DFT results

Crystal & Symmetry & Case & Method & Result \\
\hline
intermetallic Pd$_{3}$Sn & Pmmn & +1.6% biaxial strain in the (100) plane & DFT (PBEsol) & mean density of states in a window of roughly ±0.2 eV centred on E$_{F}$ 0.387 states/eV per atom; E(ε) − E(0) 6.508 meV atom⁻¹; average in-plane stress (σ$_{xx}$ + σ$_{yy}$)/2 (tensile > 0) 4.055 GPa \\
intermetallic NbMoRu$_{3}$Co$_{3}$ & Pm & - & DFT (PBE) & mean density of states in a window of roughly ±0.2 eV centred on E$_{F}$ 0.909 states/eV per atom \\
ordered Sn$_{0.25}$Si$_{0.25}$Ge$_{0.5}$ & P6$_{3}$mc & - & DFT-LDA & mean density of states in a window of roughly ±0.2 eV centred on E$_{F}$ 0.047 states/eV per atom \\
PtAuPd2Zn4 & Pmmm & - & RPBE & mean density of states in a window of roughly ±0.2 eV centred on E$_{F}$ 0.267 states/eV per atom \\
CsO & Fm-3m & at 1 GPa & PBE+D3(BJ) & mean density of states in a window of roughly ±0.2 eV centred on E$_{F}$ 2.316 states/eV per atom; mean magnitude of the group velocity on the Fermi surface 2.217 10⁵ m/s \\
yttrium platinum boride (YPt$_{3}$B) & R$\bar{3}$m & - & DFT (PBEsol) & mean density of states in a window of roughly ±0.2 eV centred on E$_{F}$ 0.465 states/eV per atom; Hill-averaged shear modulus G$_{H}$ 43.94 GPa; modulus of elasticity (Hill average) 122.5 GPa; Poisson's ratio (Voigt–Reuss–Hill average) 0.394; longitudinal wave velocity of the polycrystalline aggregate 4.174 km s⁻¹; polycrystalline shear wave velocity 1.744 km s⁻¹ \\
ordered Hf$_{0.5}$Ti$_{0.5}$Si$_{2}$ & Amm2 & +3% biaxial strain in the (001) plane & WC & mean density of states in a window of roughly ±0.2 eV centred on E$_{F}$ 0.305 states/eV per atom \\
intermetallic LuIn$_{3}$ & Pm$\bar{3}$m & - & DFT (PBEsol) & mean density of states in a window of roughly ±0.2 eV centred on E$_{F}$ 0.431 states/eV per atom \\